Simulation summary

monoclinic ZrO2 [P21/c], Cl on O's site, charge +2, spin 1/2, on the O site with 3 Zr at a mean 2.09 Å, about C1 symmetry, nucleus: Zr with 6 O at 2.02 to 2.33 Å and 1 Cl at 2.45 Å, 2.33 Å from the atom with the most spin by PBEsol on HSE06 geometries (remark: this charge is never the stable one; the isotropic part is numerically unsure by about 3 MHz; the isotropic part lacks core polarization) => isotropic component of the ⁹¹Zr hyperfine tensor 5.18 MHz